crystal; system; theory; remark; site-to-site standard deviation of the formation energy in charge state 0 [eV]; site-to-site standard deviation of the formation energy in charge state -2 [eV]
interstitial O in amorphous InGaZnO4 (cooled at 3 K/ps); Fermi level at the conduction band minimum, against ½O2; HSE06; "a learned potential made the glass; not checked against measurements, and a related check on crystals missed"; 0.21; 0.28